Calculated properties

We ran DFT (r2SCAN) on monoclinic niobium(IV) telluride and found that its electronic DOS in a window of about ±0.4 eV centered on the Fermi energy is 0.360 states/eV per atom.
We ran WC on orthorhombic CoNi3Si8 (Cmmm) and found that its electronic DOS in a window of about ±0.4 eV centered on the Fermi energy is 0.204 states/eV per atom.
When Sb substituting for S (site 4 of 4) in NbW2MoS8 (P-6m2) (3.12% Sb) is calculated with optB88-vdW, the electronic DOS in a window of about ±0.4 eV centered on the Fermi energy is 0.181 states/eV per atom.
We ran DFT (PBEsol) on Al_i^{0} in purple plague (gold dialuminide) (Fm-3m) (simulation box of 24 atoms) and found that its electronic DOS in a window of about ±0.4 eV centered on the Fermi energy is 0.246 states/eV per atom.
When TiTaV2O8 (P2/m) is calculated with DFT (r2SCAN), the electronic DOS in a window of about ±0.4 eV centered on the Fermi energy is 0.408 states/eV per atom, the spin polarization P close to the Fermi level is 98.09 % and the maximum site-projected spin moment is 1.432 Bohr magnetons.
We ran LDA (VWN) on tetragonal WGeSi (I4mm) and found that its electronic DOS in a window of about ±0.4 eV centered on the Fermi energy is 0.200 states/eV per atom.
When V_Ti^{0} (site 1 of 2) in tetragonal HfTi3N4 (P4/mmm) (simulation box of 32 atoms) is calculated with DFT (PBEsol), the electronic DOS in a window of about ±0.4 eV centered on the Fermi energy is 0.366 states/eV per atom.
When N_Ge in cubic Si4Ge3C (P-43m) (1 in every 12 substituted) is calculated with DFT (PBE), the electronic DOS in a window of about ±0.4 eV centered on the Fermi energy is 0.149 states/eV per atom.
We ran PW91 on V_Cu^{0} in fluorite-type Al2Cu (simulation box of 48 atoms) and found that its electronic DOS in a window of about ±0.4 eV centered on the Fermi energy is 0.302 states/eV per atom.
When orthorhombic CsEuSi4 (Pmmm) is calculated with DFT (r2SCAN), the electronic DOS in a window of about ±0.4 eV centered on the Fermi energy is 1.023 states/eV per atom, the spin polarization P close to the Fermi level is 67.85 % and the maximum site-projected spin moment is 6.693 Bohr magnetons.
When Pb_In in cubic indium metal (Im-3m) (1 in every 32 substituted) is calculated with DFT (PBEsol) (remark: doubtful), the electronic DOS in a window of about ±0.4 eV centered on the Fermi energy is 0.570 states/eV per atom.
When monoclinic VCo4Ni3Si4 (Pm) is calculated with PW91, the electronic DOS in a window of about ±0.4 eV centered on the Fermi energy is 0.812 states/eV per atom.